r²SCAN+U gives cubic Ba2 Mn1 O6 Ti1 (space group Fm3̄m) a bulk modulus of 176 GPa.
r²SCAN+rVV10 gives monoclinic As3 Li1 Si3 (space group C2/m) a bulk modulus of 32 GPa.
r²SCAN+rVV10 predicts that cubic Ba2 O6 Sb1 Sn1 (space group Fm3̄m) has a bulk modulus of 152 GPa.
DFT-r2SCAN gives orthorhombic Lu3 N4 Zr1 (space group Cmmm) a bulk modulus of 208 GPa.
DFT-r2SCAN predicts that tetragonal Cu2 Li1 Mn5 Te8 (space group P4̄m2) has a bulk modulus of 40 GPa.
r²SCAN+U gives rhombohedral Ba3 Mn2 O8 (space group R3̄m) a bulk modulus of 79 GPa.
r²SCAN+U predicts that koechlinite (Bi₂MoO₆) has a bulk modulus of 46 GPa.
r²SCAN+rVV10 gives monoclinic Cl3 F4 O1 Te1 V1 (space group Cm) a bulk modulus of 21 GPa.